Computed values

formula, symmetry, method, remark, bulk modulus B_0 [GPa]
Au4Cu5Ti, C2/m, EAM (force field), -, 111
Au3CuPd2Sn6, P-3m1, PBEsol, -, 101
PbSn2SSe2, I4/mmm, PBEsol, -, 57
BaF8Sn2V, P-1, PBEsol, -, 29
Hf3ZrMn2GaSb2, Amm2, r2SCAN, not the ground state, 93
Au4Ca2MgSr, R-3m, PET-OMAD-S (machine-learned potential), -, 46
B3GaN4, P-43m, PBEsol, -, 316
Al3MoO12W2, C2/m, CHGNet 0.3.0 (machine-learned potential), -, 165
Al3CoRu2, I4/mmm, HSE06, -, 215
Co3Pd2Pt, C2/m, PBEsol, -, 229
LaNi2ScSn2, P-3m1, HSE06, -, 92
Ag4Al, I4/m, EAM (force field), -, 98